crystal & symmetry & method & result \\
\hline
LiAgPa2S6 & R3 & r²SCAN with spin–orbit coupling & valence spin splitting 22 meV; conduction spin splitting 18 meV; conduction spin splitting coefficient α 0.18 eV Å \\
RaZrV2O8 & P-3m1 & r²SCAN with spin–orbit coupling & valence spin splitting 0.00 meV; valence spin splitting coefficient α 0.00 eV Å; conduction spin splitting 0.00 meV; conduction spin splitting coefficient α 0.00 eV Å \\
monoclinic Zn7Ba6F26 & No. 12 & r²SCAN with spin–orbit coupling & valence spin splitting 0.00 meV; valence spin splitting coefficient α 0.00 eV Å; conduction spin splitting 0.00 meV; conduction spin splitting coefficient α 0.00 eV Å \\
Hf2ON2 & P1 & r²SCAN with spin–orbit coupling & valence spin splitting 25 meV; conduction spin splitting 0.00 meV; conduction spin splitting coefficient α 0.05 eV Å \\
LiYBe2H8 & P-3m1 & r²SCAN with spin–orbit coupling & valence spin splitting 0.00 meV; valence spin splitting coefficient α 0.00 eV Å; conduction spin splitting 0.00 meV; conduction spin splitting coefficient α 0.00 eV Å \\
monoclinic TiPtLi4O6 & No. 5 & r²SCAN with spin–orbit coupling & valence spin splitting 150 meV; conduction spin splitting 61 meV \\
tetragonal V2MgK2O7 & No. 136 & r²SCAN with spin–orbit coupling & valence spin splitting 0.00 meV; valence spin splitting coefficient α 0.00 eV Å; conduction spin splitting 0.00 meV; conduction spin splitting coefficient α 0.00 eV Å \\
orthorhombic SrTl2SiO4 & No. 31 & r²SCAN with spin–orbit coupling & valence spin splitting 0.00 meV; valence spin splitting coefficient α 0.14 eV Å; conduction spin splitting 0.00 meV; conduction spin splitting coefficient α 0.21 eV Å \\
monoclinic C23H19N3S2 & No. 5 & r²SCAN with spin–orbit coupling & valence spin splitting 1 meV; conduction spin splitting 0.00 meV \\
C12H9Cl3N2Sn & P-1 & r²SCAN with spin–orbit coupling & valence spin splitting 0.00 meV; valence spin splitting coefficient α 0.00 eV Å; conduction spin splitting 0.00 meV; conduction spin splitting coefficient α 0.00 eV Å \\
RbTlAgF3 & P21/m & r²SCAN with spin–orbit coupling & valence spin splitting 0.00 meV; valence spin splitting coefficient α 0.00 eV Å; conduction spin splitting 0.00 meV; conduction spin splitting coefficient α 0.00 eV Å \\
enargite-type Cu3PSe4 & - & r²SCAN with spin–orbit coupling & valence spin splitting 0.00 meV; valence spin splitting coefficient α 0.05 eV Å; conduction spin splitting 0.00 meV \\
monoclinic C12H8Br2O2S & No. 15 & r²SCAN with spin–orbit coupling & valence spin splitting 0.00 meV; valence spin splitting coefficient α 0.00 eV Å; conduction spin splitting 0.00 meV; conduction spin splitting coefficient α 0.00 eV Å \\
C11H7ClN4O & P-1 & r²SCAN with spin–orbit coupling & valence spin splitting 0.00 meV; valence spin splitting coefficient α 0.00 eV Å; conduction spin splitting 0.00 meV; conduction spin splitting coefficient α 0.00 eV Å \\
CaSnS3 & R-3 & r²SCAN with spin–orbit coupling & valence spin splitting 0.00 meV; valence spin splitting coefficient α 0.00 eV Å; conduction spin splitting 0.00 meV; conduction spin splitting coefficient α 0.00 eV Å \\
Cs3KZn2H8 & P-3m1 & r²SCAN with spin–orbit coupling & valence spin splitting 0.00 meV; valence spin splitting coefficient α 0.00 eV Å; conduction spin splitting 0.00 meV; conduction spin splitting coefficient α 0.00 eV Å \\